formula; space group; theory; GH [GPa]; Hill Young's modulus EH [GPa]; elastic stiffness coefficient c11 [GPa]; elastic stiffness coefficient c12 [GPa]; elastic stiffness coefficient c13 [GPa]
InAl5N6; R3; PBEsol; 104.8; 265.2; 344.4; 129.8; 103.9